Simulation summary

According to ωB97M-V/SMD//B3LYP-D4, the third intermediate in the aqueous cleavage of the Si-N bond of Si(NHSiH3)F2-NHSiH3 (a cluster model of silicon nitride) by F⁻ with NH4⁺ (3 further explicit waters, etchant at 1 mol/L, its parts already together, associative path; at this point: adduct) has a Si-N Wiberg bond order (bond to the leaving group) of 0.40, an IAO partial charge of the central Si of 1.90 e, a q_IAO(leaving N) of -0.93 e and a Wiberg bond index (WBI) for the new Si-O bond of 0.42.
According to ωB97M-V/SMD//B3LYP-D4, the second transition state in the aqueous cleavage of the Si-N bond of Si(NH2)F2-NHSiH3 (a cluster model of silicon nitride) by two HF (3 further explicit waters, etchant at 1 mol/L, its parts already together, associative path; at this point: Si-F forms and H transfer) has a Si-N Wiberg bond order (bond to the leaving group) of 0.77, an IAO partial charge of the central Si of 1.93 e, a q_IAO(leaving N) of -1.18 e and a Wiberg bond index of the forming Si–F bond of 0.12.
At the ωB97M-V/SMD//B3LYP-D4 level, intermediate 2 of the SiF3-NHSi(CH3)3 + HF2⁻ reaction in water (Si–N scission, cluster model of SiCN) (3 further explicit waters, etchant at 1 mol/L, associative path; at this point: adduct) shows a Si-N Wiberg bond order (bond to the leaving group) of 0.59, an IAO partial charge of the central Si of 2.04 e and a q_IAO(leaving N) of -0.98 e.
According to ωB97M-V/SMD//B3LYP-D4, the third intermediate in the aqueous cleavage of the Si-N bond of Si(NH2)F2-N(SiH3)2 (a cluster model of silicon nitride) by F⁻ with NH4⁺ (3 further explicit waters, etchant at 1 mol/L, its parts already together, associative path; at this point: adduct) has a Si-N Wiberg bond order (bond to the leaving group) of 0.58, an IAO partial charge of the central Si of 1.88 e, a q_IAO(leaving N) of -1.33 e and a Wiberg bond index (WBI) for the new Si-O bond of 0.55.
According to ωB97M-V/SMD//B3LYP-D4, the second intermediate in the aqueous cleavage of the Si-N bond of Si(NH2)2-NH in the ring Si(NH2)2NH(SiH2NH)3 (a cluster model of silicon nitride) by HF with H3O⁺ (3 further explicit waters, etchant at 1 mol/L, its parts already together, associative path; at this point: adduct) has a Si-N Wiberg bond order (bond to the leaving group) of 0.71, an IAO partial charge of the central Si of 1.74 e, a q_IAO(leaving N) of -1.18 e and a Wiberg bond index (WBI) for the new Si-O bond of 0.75.